Calculated properties

According to r2SCAN+rVV10//rev-vdW-DF2, the reaction Ir(EtCp)(cod)* → Ir(cyclo[CCH2CH2CHCHCH2CH2CH])(EtCp)* + H* on Ir(211) precovered with 7.7 CO per nm² (1.82 nm² cell, cod: 1,5-cyclooctadiene) (remark: the same calculation in rev-vdW-DF2 missed its lab check on clean surfaces' barriers; the barrier may be too high, as the path starts above the reactants' lowest state; the clean surface was searched harder than the layer; it binds differently on the clean surface) has an energy of the transition state less that on the clean surface, both relative to the gas of 4.23 eV. According to RPBE//rev-vdW-DF2, SiH3Cl* → SiH3* + Cl* on Co/Si-terminated CoSi(100) with 2.6 acac per nm² (1.56 nm² cell, acac: acetylacetonate) (remark: the barrier may be too high, as the path starts above the reactants' lowest state; the clean surface's cell may differ in width) has an energy of the transition state less that on the clean surface, both relative to the gas of 1.66 eV. According to r2SCAN+rVV10//rev-vdW-DF2, the reaction IrF6* + Si* → IrF5* + SiF* on Si-terminated IrSi(011) (axes b < a < c) precovered with 7.6 Si per nm² (1.57 nm² cell) (remark: the same calculation in rev-vdW-DF2 missed its lab check on clean surfaces' barriers; the surface itself rearranges; the clean surface's value is doubtful; only an estimate, as no saddle converged; it binds differently on the clean surface; the top lies below the separated reactants or products) has an energy of the transition state less that on the clean surface, both relative to the gas of -2.26 eV. At the rev-vdW-DF2 level, the Si3H8* → SiH3SiH2SiH2* + H* step on Si-terminated CoSi2(111) at a 1,4-diisopropyl-1,4-diazabutadiene (iPr-dad) precoverage of 0.7 nm⁻² (1.49 nm² cell, iPr-dad: 1,4-diisopropyl-1,4-diazabutadiene) (remark: this method missed its lab check on clean surfaces' barriers; the clean surface's cell may differ in width; the clean surface's value is doubtful) shows an energy of the transition state less that on the clean surface, both relative to the gas of 0.04 eV. At the rev-vdW-DF2 level, the reaction MoOCl4* → MoCl4* + O* on Si-terminated tetragonal MoSi2(112) precovered with 5.6 I per nm² (1.24 nm² cell) (remark: this method missed its lab check on clean surfaces' barriers; the barrier may be too high, as the path starts above the reactants' lowest state; the surface itself rearranges; the layer rearranges into a higher form than its reference, and a lower one may exist; the search may have missed a lower arrangement of the layer; it binds differently on the clean surface; the clean surface's value is doubtful) shows an energy of the transition state less that on the clean surface, both relative to the gas of 2.90 eV. At the r2SCAN+rVV10//rev-vdW-DF2 level, the reaction Ni(tmeda)Cl2* → Ni(CH3N(CH2)CH2CH2N(CH3)CH3)Cl2* + H* on Ni/Si-terminated NiSi(111) precovered with 2.6 H per nm² (1.54 nm² cell, tmeda: tetramethylethylenediamine) (remark: the same calculation in rev-vdW-DF2 missed its lab check on clean surfaces' barriers; only an estimate, as no saddle converged; may be bound too weakly, as this method favours another spin; it binds differently on the clean surface) shows an energy of the transition state less that on the clean surface, both relative to the gas of 1.33 eV. According to optB88-vdW//rev-vdW-DF2, the elementary step Si3H8* → SiH3SiH2SiH2* + H* on the Si termination of tetragonal WSi2(112) at 6.4 nm⁻² Br precoverage (surface cell area 1.24 nm²) (remark: the same calculation in rev-vdW-DF2 missed its lab check on clean surfaces' barriers; the layer has a lower arrangement that the search missed; the surface itself rearranges; the layer rearranges into a higher form than its reference, and a lower one may exist; the saddle is mainly another motion than the bond's breaking; it binds differently on the clean surface) has an energy of the transition state less that on the clean surface, both relative to the gas of 1.10 eV. At the r2SCAN+rVV10//rev-vdW-DF2 level, the dissociation of adsorbed AlI3 into adsorbed AlI2 and I on the Br-covered, Al-terminated Al3Ti(110) surface (8.6 Br nm⁻²) (surface cell area 1.4 nm²) (remark: the same calculation in rev-vdW-DF2 missed its lab check on clean surfaces' barriers; the layer has a lower arrangement that the search missed; the surface itself rearranges; counts from the reactant's rearranged layer; the top may be too high, as its layer is in a higher form than the reactant's; may include a further rebuilding of the surface; it binds differently on the clean surface) shows an energy of the transition state less that on the clean surface, both relative to the gas of 3.12 eV. At the optB88-vdW//rev-vdW-DF2 level, the reaction CH3CH2OH* → CH3CH2O* + H* on Ru(0001) precovered with 5.9 CH3 per nm² (1.02 nm² cell) (remark: the same calculation in rev-vdW-DF2 missed its lab check on clean surfaces' barriers; it binds differently on the clean surface) shows an energy of the transition state less that on the clean surface, both relative to the gas of 0.07 eV. According to rev-vdW-DF2, the reaction Al(CH3)2Cl* → Al(CH3)Cl* + CH3* on Al-terminated RuAl(100) precovered with 6.5 CH3 per nm² (surface cell area 1.07 nm²) (remark: this method missed its lab check on clean surfaces' barriers; the saddle has no imaginary mode on a rigid slab; the layer rearranges into a higher form than its reference, and a lower one may exist; it binds differently on the clean surface) has an energy of the transition state less that on the clean surface, both relative to the gas of 1.77 eV. According to rev-vdW-DF2, the reaction Rh(MeCp)(chd)* → Rh(MeCp)* + chd* on Rh(111) precovered with 7.6 CO per nm² (1.57 nm² cell, chd: 1,3-cyclohexadiene) (remark: this method missed its lab check on clean surfaces' barriers; the barrier may be too high, as the path starts above the reactants' lowest state; the clean surface's value is doubtful) has an energy of the transition state less that on the clean surface, both relative to the gas of -0.45 eV. According to r2SCAN+rVV10//rev-vdW-DF2, Si3H8* → SiH3SiHSiH3* + H* on Si-terminated C54-TiSi2(111) with preadsorbed N(CH3)2 at 3.7 nm⁻² (surface cell area 1.36 nm²) (remark: the same calculation in rev-vdW-DF2 missed its lab check on clean surfaces' barriers; the layer rearranges into a higher form than its reference, and a lower one may exist; it binds differently on the clean surface; the clean surface's value is doubtful) has an energy of the transition state less that on the clean surface, both relative to the gas of 0.89 eV. At the RPBE//rev-vdW-DF2 level, the reaction Al(C2H5)3* → Al(C2H5)2* + C2H5* on Al-terminated γ-TiAl(110) precovered with 3.7 N(CH3)2 per nm² (surface cell area 1.37 nm²) (remark: the barrier may be far too high, as the path may not begin at the reactant's lowest pose; the layer rearranges into a higher form than its reference, and a lower one may exist; getting through the layer probably has a higher barrier; it binds differently on the clean surface) shows an energy of the transition state less that on the clean surface, both relative to the gas of 1.99 eV. At the RPBE//rev-vdW-DF2 level, the reaction AlH3(N(CH3)3)* → AlH2(N(CH3)3)* + H* on Mo(110) precovered with 2.3 (Cp) per nm² (surface cell area 1.75 nm²) (remark: the clean surface's cell may differ in width) shows an energy of the transition state less that on the clean surface, both relative to the gas of 0.88 eV. According to rev-vdW-DF2, the reaction Ni(dmap)2* → Ni(CH3N(CH3)CH2C(CH3)O)(dmap)* + H* on Al/Ni-terminated NiAl(110) precovered with 4.9 C2H5 per nm² (1.64 nm² cell, dmap: 1-dimethylamino-2-propoxide) (remark: this method missed its lab check on clean surfaces' barriers; the barrier may be too high, as the path starts above the reactants' lowest state; it binds differently on the clean surface) has an energy of the transition state less that on the clean surface, both relative to the gas of 1.12 eV. According to optB88-vdW//rev-vdW-DF2, the reaction HCl* → Cl* + H* on Ru/Si-terminated CsCl-type RuSi(110) precovered with 6.2 P per nm² (surface cell area 0.97 nm²) (remark: the same calculation in rev-vdW-DF2 missed its lab check on clean surfaces' barriers; it binds differently on the clean surface) has an energy of the transition state less that on the clean surface, both relative to the gas of 0.11 eV. At the rev-vdW-DF2 level, HCl* → Cl* + H* bond scission on Si-terminated PtSi (011), axes labelled b < a < c, pre-covered with 7.6 Pt nm⁻² (surface cell area 1.58 nm²) (remark: this method missed its lab check on clean surfaces' barriers; the layer has a lower arrangement that the search missed; the saddle has no imaginary mode on a rigid slab; it binds differently on the clean surface) shows an energy of the transition state less that on the clean surface, both relative to the gas of -0.20 eV. At the RPBE//rev-vdW-DF2 level, the decomposition of surface-bound MoO2 to surface-bound MoO and O on Si-terminated Mo3Si(110) bearing an O precoverage of 11.8 per nm² (surface cell area 1.35 nm²) (remark: the layer has a lower arrangement that the search missed; the surface itself rearranges; the layer rearranges into a higher form than its reference, and a lower one may exist) shows an energy of the transition state less that on the clean surface, both relative to the gas of 1.15 eV. At the r2SCAN+rVV10//rev-vdW-DF2 level, the reaction Si2Cl6* → 2 SiCl3* on Ni-terminated δ-Ni2Si(100) (axes b < a < c) precovered with 3.8 CO per nm² (surface cell area 1.05 nm²) (remark: the same calculation in rev-vdW-DF2 missed its lab check on clean surfaces' barriers; the layer rearranges into a higher form than its reference, and a lower one may exist; DFT didn't follow the whole path; it binds differently on the clean surface; the clean surface's value is doubtful) shows an energy of the transition state less that on the clean surface, both relative to the gas of 1.63 eV. At the optB88-vdW//rev-vdW-DF2 level, the decomposition of AlH(CH3)2* to Al(CH3)2* + H* over Al/Rh-terminated RhAl(110) in the presence of coadsorbed CH2CHCH2 (3.0 nm⁻²) (surface cell area 1.01 nm²) (remark: the same calculation in rev-vdW-DF2 missed its lab check on clean surfaces' barriers; the clean surface's value is doubtful) shows an energy of the transition state less that on the clean surface, both relative to the gas of 0.13 eV. At the r2SCAN+rVV10//rev-vdW-DF2 level, the reaction HF* → F* + H* on Al-terminated Al3Ta(110) precovered with 17.2 F per nm² (1.4 nm² cell) (remark: the same calculation in rev-vdW-DF2 missed its lab check on clean surfaces' barriers; the layer has a lower arrangement that the search missed; the surface itself rearranges; counts from the reactant's rearranged layer; the top may be too high, as its layer is in a higher form than the reactant's; may include a further rebuilding of the surface; the layer is metastable; it binds differently on the clean surface) shows an energy of the transition state less that on the clean surface, both relative to the gas of 0.83 eV. According to optB88-vdW//rev-vdW-DF2, AlI3(ad) → AlI2(ad) + I(ad) on Al/Ir-terminated IrAl(110) precovered with 7.8 × 10¹⁴ Cl atoms/cm² (surface cell area 1.02 nm²) (remark: the same calculation in rev-vdW-DF2 missed its lab check on clean surfaces' barriers; the barrier may be too high, as the path starts above the reactants' lowest state; the saddle is mainly another motion than the bond's breaking; it binds differently on the clean surface) has an energy of the transition state less that on the clean surface, both relative to the gas of 2.91 eV.